Task: estimate the r2SCAN result for Zn_i diffusion in AlN (path: the lowest for long-range travel within one plane, charge +2) (remark: a rival form or path lies close; not checked against measurements).
Answer: ΔP_min, lowest principal value of the transition-state elastic dipole tensor less the orientational average of the ground-state one (P > 0 for expansion) 0.0 eV, middle principal value of the elastic dipole difference between the transition state and the orientational average of the ground state, positive for expansion 0.3 eV and highest principal value of the activation elastic dipole tensor (saddle point minus orientation-averaged ground state, positive for expansion) 10.5 eV

Q: What does transition-state theory on rev-vdW-DF2//r2SCAN+rVV10 give for the reaction O-[C5H13O2Si]* + Hf(NMe2)4 → O-Hf(NMe2)3* + [C5H13O2Si]NMe2 (Hf(NMe2)4 = tetrakis(dimethylamido)hafnium) at a full inhibitor layer of trimethoxy(propyl)silane (bound by Si(nPr)(OMe)3 + H* → SiC5H13O2* + CH4O; 1.6 per nm²) on amorphous Ta2O5 with 4.7×10¹⁴ OH/cm² (lateral cell area 1.27 nm², under 10 Pa of gas) (remark: not checked against measurements; an unconfirmed saddle; one patch of a glass that a learned potential made; the slab has a lower form; with estimated vibrations)?
A: The log10 of the surface reaction rate constant relative to the adsorbed state, k in s⁻¹, T = 250 °C is -11.8.

Task: estimate the r2SCAN on HSE06 geometries result for Cu on Si's site in alpha-quartz SiO2 [P3221] (charge +1, spin 2, about C2 symmetry, nucleus: O with 1 Si at 1.65 Å and 1 Cu at 1.74 Å, 1.74 Å from the atom with the most spin, mean of 2 alike) (remark: a lower, rearranged state exists).
Answer: ¹⁷O quadrupolar coupling constant C_Q 4.50 MHz and Voronoi atomic spin population ρ 0.463 electrons

Q: What does rev-vdW-DF2 give for the reaction Ru(PF3)* → Ru* + PF3* on Ru(0001) precovered with 5.9 CO per nm² (cell cross-section 1.02 nm^2)?
A: The d_TS(Ru-P), breaking bond is 3.31 Å, the rigid-slab imaginary frequency at the first-order saddle point, given as a positive number is 23 1/cm, the transition-state net Bader charge of the adsorbate is 0.31 e and the zero-point energy contribution to the forward activation barrier is -0.03 eV.

Task: estimate the HSE06 on r2SCAN geometries result for an O atom (bonded to 2 In and 1 Ga; 3.98 Å from the defect) at an O vacancy (charge 0; the missing O was bonded to 2 Ga and 1 Zn; nearest metals Ga at 1.3 Å, Zn at 1.9 Å, Ga at 2.5 Å, Ga at 3.1 Å and Zn at 3.4 Å) in amorphous InGaZnO4 (remark: such values missed their lab check; a learned potential made the glass).
Answer: ¹⁷O C_Q 4.12 MHz

Q: What does RPBE//r2SCAN+rVV10 give for the reaction H* + H* → H2(g) (recombinative desorption) at neighbouring atoms of two dimers in one row (Si-H and Si-H) on H-covered Si(001)-(2×1) having one Ga atom as the nearest non-bonded neighbour of the reaction site among equivalent top-layer sites (Ga not H-terminated, 2.36 nm² slab cell) (remark: r2SCAN+rVV10 missed its lab check on barriers)?
A: The activation energy barrier (E_a) is 2.10 eV, the E_b,rev referenced to the adsorbed products is 0.01 eV and the energetic span δE, max(E_j − E_i) with state j after state i, desorption included is 2.10 eV.

Q: What does rev-vdW-DF2//r2SCAN+rVV10 give for iPrOH adsorbed on Si(100)-(2×1), with one H on each dimer atom (associative (non-dissociative) adsorption at 0.85 nm⁻²) (remark: not checked against measurements)?
A: The E_slab+ads − E_slab − E_ads,free is -0.32 eV.

Q: What does rev-vdW-DF2 give for the dissociation of adsorbed 1,3-cyclohexadiene into adsorbed cyclo[CH2CHCHCHCHCH] and adsorbed H on Mo(111) (chd: 1,3-cyclohexadiene) (remark: this method missed its lab check)?
A: The E_a from the adsorbed reactant is 0.27 eV and the saddle-point energy with respect to the gaseous reactant is -2.21 eV.

Q: What does HISS give for a dangling bond on an N atom bonded to three Ga, near Si3N4/polar-GaN interfaces (0.9 Å into the GaN from interface 2, the N face, (000-1), of GaN against Si3N4, total charge 0, reaction: N• + H2 → N-H + H) (remark: one path at one site in one model; the released atom ends up bonded, not free; the start is hardly a minimum; not checked against measurements)?
A: The initial-state energy, E_IS, with the lone neutral dangling bond and H2 in the gas phase as the energy zero is 0.74 eV.

Q: What does r2SCAN give for Rh [No. 225]?
A: The a-axis lattice constant is 3.800 Å.
Experiment gives it a = 3.8 Å (fcc).

Task: estimate the PBEsol result for Mg on Hf's site in monoclinic HfO2 [P21/c] (charge -2).
Answer: Mg–O distance (7th nearest O atom) 2.44 Å and spring constant along the line from magnesium to the 7th closest oxygen atom -1.5 eV/Å²

Task: estimate the r2SCAN-D4/SMD//B3LYP-D4 with 12 explicit outer waters result for the reaction of [Mo(OH)4(H2O)2] with H⁺ and Cl⁻ in water to give [MoCl(OH)3(H2O)2] and H2O (remark: not checked against measurements, and ωB97M-V/SMD's mean absolute error on binding constants is 1.8 log units).
Answer: common logarithm of the reaction equilibrium constant at 25 °C 1.7

Q: What does r2SCAN give for a Zn atom (bonded to 4 O at 1.90 to 1.98 Å) in amorphous indium zinc oxide with an atomic In:Zn ratio of 1:2 (sample 2, generated by quenching, no defect introduced) (remark: such values missed their lab check; a learned potential made the glass)?
A: The ⁶⁷Zn quadrupole coupling C_Q (eQV_zz/h) is 17.9 MHz and the EFG asymmetry parameter η is 0.12.

Q: What does PBEsol + Boltzmann transport with a constant relaxation time give for YNiSn [Pnma] (r2SCAN structure, axes b < a < c) (remark: the same calculation in r2SCAN missed its lab check on Hall coefficients for a constant mean free path; so anisotropic that a polycrystal's value can lie far from the mean)?
A: The ordinary Hall coefficient for B ∥ a and ω_cτ ≪ 1 at 295 K (R_H < 0 for electrons) is 7.36 ×10⁻¹⁰ m³/C, the ordinary Hall coefficient for B ∥ b and ω_cτ ≪ 1 at 295 K (R_H < 0 for electrons) is -0.301 ×10⁻¹⁰ m³/C, the R_H (ordinary, B → 0, B ∥ c, T = 295 K, negative if electron-like) is 3.70 ×10⁻¹⁰ m³/C and the direction-averaged initial slope dρ_H/dB of the ordinary Hall resistivity at 295 K (negative if electron-like) is 3.58 ×10⁻¹⁰ m³/C.

Task: estimate the harmonic transition-state theory on RPBE//rev-vdW-DF2 result for the decomposition of adsorbed SiI3OC(CH3)(CHC(CH3)(O)) to adsorbed SiI2OC(CH3)(CHC(CH3)(O)) and an adsorbed iodine atom on the silicon-terminated (011) surface of PtSi (indexed with b < a < c) (remark: a lower, chelated state may have been missed; the barrier may be too low, as DFT didn't follow the whole path).
Answer: log₁₀ of the forward rate constant k_f (s⁻¹) at 200 °C 12.2, log₁₀ of the forward rate constant k_f (s⁻¹) at 300 °C 12.4 and log₁₀ of the forward rate constant k_f (s⁻¹) at 400 °C 12.4

Q: What does rev-vdW-DF2 give for the surface reaction CH3N(CH)CH_ads → CH3NCH_ads + CH_ads over Ni(111)?
A: The d_TS(C-N), breaking bond is 1.86 Å, the rigid-slab imaginary frequency at the first-order saddle point, given as a positive number is 440 1/cm, the transition-state net Bader charge of the adsorbate is -0.57 e and the zero-point energy contribution to the forward activation barrier is -0.06 eV.

Q: What does scalar-relativistic CCSD(T) give for the isolated neutral As–Br diatomic system (most stable electronic state found, E = 0 for the dissociated atoms) (remark: not checked against measurements)?
A: The pair interaction energy at an interatomic distance of 1.2 Å is 58.13 eV, the pair interaction energy at an interatomic distance of 1.3 Å is 37.65 eV, the pair interaction energy at an interatomic distance of 1.4 Å is 23.74 eV, the pair interaction energy at an interatomic distance of 1.5 Å is 14.34 eV, the pair interaction energy at an interatomic distance of 1.6 Å is 8.048 eV and the pair interaction energy at an interatomic distance of 1.8 Å is 1.177 eV.

Q: What does DD-r2SCAN give for Be replacing In (BeIn) in bixbyite In2O3 (In site in a shell of 6 O, mean radius 2.19 Å, charge states +1 and 0 with net moments of 2 μB and 1 μB respectively) (remark: the same atoms are lower as another defect; the host also self-traps holes; from an extrapolated curve; such barriers missed their lab check, and real ones can be far lower)?
A: The hole capture barrier E_b (classical, CCD, initial charge state q = 0) is 0.03 eV.

Task: estimate the PBEsol result for MoSi2 [No. 139] (C11b-type structure, under isotropic tensile stress) (remark: not checked against measurements).
Answer: σ_ideal in hydrostatic tension (true stress, first peak) 33.5 GPa and mean linear engineering strain at peak stress 12 %

Q: What does r2SCAN+rVV10 give for tetrakis(dimethylamido)hafnium adsorbed on a full inhibitor layer of butyl(dimethylamino)dimethylsilane (bound by SiMe2(nBu)(NMe2) → SiC8H20N* + ½ H2; 1.3 per nm²), less one molecule per cell, on bare Cu(111) (1.48 nm² cell)?
A: The shortest distance from the molecule's Hf to the surface's Cu is 3.19 Å, the shortest distance from the molecule's N to the surface's Cu is 2.09 Å, the vertical position of the precursor's Hf atom relative to the topmost non-hydrogen atom of the unperturbed layer, positive above is -1.5 Å and the net QTAIM (Bader) charge of the adsorbed species is 0.03 e.

Q: What does optB88-vdW//rev-vdW-DF2 give for SiHN(C(CH3)(NCH3))(CH3)* → SiN(C(CH3)(NCH3))(CH3)* + H* on the Ni-terminated δ-Ni2Si(100) surface (b < a < c) (remark: the same calculation in rev-vdW-DF2 missed its lab check; the surface itself rearranges)?
A: The E_a from the adsorbed reactant is 0.04 eV.

Task: estimate the RPBE ΔSCF on r2SCAN+rVV10 geometries result for a C atom (bonded to 3 H and O) of gaseous methoxo(methyl)bis(methylcyclopentadienyl)hafnium (Hf(MeCp)2Me(OMe)) (isolated molecule) (remark: its lab check passed, but lacked some of these elements).
Answer: C 1s core ionization energy (vacuum-level reference, calibrated using one measured peak) 291.62 eV and C 1s core-level shift with respect to C bound to 4 H atoms in gaseous CH4 0.78 eV

Task: estimate the r2SCAN+rVV10 result for Ga-doped wurtzite Al0.83Sc0.17N with Ga on 16.7% of cation sites (zero stress, one Al32Sc8Ga8N48 special quasirandom structure (SQS)) (remark: this method missed its lab check).
Answer: basal-plane high-frequency permittivity ε_∞,11, 3 ∥ c 4.78 and ε_zz^∞ (z ∥ c) 4.98

Q: What does r2SCAN give for an O atom (neighbours Ga at 1.84 Å (which has 4 O), Ga at 1.84 Å (4 O), Zn at 1.96 Å (3 O); 3.66 Å from the defect) at an O vacancy holding one H (charge 0; as H on metal; the missing O was bonded to 4 Zn; nearest metals Zn at 2.0 Å, Zn at 2.0 Å, Zn at 2.0 Å, Zn at 2.2 Å and Zn at 3.2 Å) in amorphous In-Ga-Zn oxide (In:Ga:Zn = 1:3:6) (remark: not checked against measurements; a learned potential made the glass; it may ionize in a larger cell; this form is never the stable one in HSE06)?
A: The isotropic ¹⁷O hyperfine constant a_iso is -48.2 MHz, the smallest-magnitude ¹⁷O A-tensor principal component is -41.5 MHz, the ¹⁷O hyperfine principal value (intermediate in magnitude) is -41.5 MHz and the principal ¹⁷O hyperfine coupling constant of largest magnitude is -61.7 MHz.